First-principles data

PET-OMat-S+D3(BJ) (machine-learned potential) run on TlKS (Pnma, no. 62) (remark: without LO-TO splitting) finished: ω_max(Γ) = 223 cm^-1
PBEsol+D3 run on MgCd3Zn6S10 (Pm, no. 6) finished: calculated band gap = 1.4 eV